DFT results

Q: What does r2SCAN give for YGa₃Ge (#139)?
A: The energy of formation is -0.4 eV/atom.

Task: estimate the r2SCAN result for Lu₂Y₂FeCo₃C₄ (#115).
Answer: largest atomic moment 1.89 μB, magnetisation 0.00 T, size of the spin polarisation at Fermi level 0.00 % and lead of parallel spins over the best other order -85 meV per magnetic atom

Q: What does r2SCAN give for Ba11Fe6O8(AsO4)8 (C2)?
A: The density is 4.89 g/cm³, the energy above competing phases is 76 meV/atom and the cohesive energy is 5.09 eV/atom.

Q: What does r2SCAN+rVV10 give for Nb₂SeO₆ (#4)?
A: The net moment is 0.0 μB/atom.